Formula  Symmetry  Method  Largest atomic moment [μB]  Magnetisation [T]  Lead of parallel spins over the best other order [meV per magnetic atom]
FeCo₂CuO₅  Cmcm  r2SCAN+U  3.64  0.00  -57